First-principles data

Within HSE, ordered PbTe0.5S0.5 in P4/mmm, #123 (+3.6% shear strain between [110] and [001]) is found to have a theoretical band gap of 0.55 eV.
Within AM05, T2-V5B2Si (-2% biaxial strain in the (001) plane) is found to have a theoretical band gap of 0.00 eV.